Computed values

## CoNi2Cu5 in Pm, neutral Ni-on-Cu antisite (next to 11 Cu and 1 Ni), 32-atom cell
HISS results
remark: doubtful: the cells may be in different spin or electronic states, so their differences needn't come from the stated change
density of states N(E) averaged over approximately EF ± 0.4 eV: 0.229 states/eV per atom
spin polarization around the Fermi energy: -12.90 %
cell spin magnetic moment: 15.79 μ_B
largest local magnetic moment (spin contribution): 2.354 μ_B

## tetragonal Pt2Co3NiCu2Ru8 in I4mm
PBEsol results
density of states N(E) averaged over approximately EF ± 0.4 eV: 1.276 states/eV per atom
spin polarization around the Fermi energy: -5.02 %
largest local magnetic moment (spin contribution): 1.021 μ_B
ΔH_mix relative to PtNi2CuRu4 (P4mm) and PtCo2CuRu4 (P4mm): 3.044 meV atom⁻¹

## tetragonal CaLa2In9 intermetallic in P4/mmm, neutral indium vacancy (V_In) (site 4 of 4), 24-atom cell
r²SCAN results
density of states N(E) averaged over approximately EF ± 0.4 eV: 0.500 states/eV per atom

## rhombohedral Ti3WRu4 intermetallic in R-3m
optPBE-vdW results
density of states N(E) averaged over approximately EF ± 0.4 eV: 1.127 states/eV per atom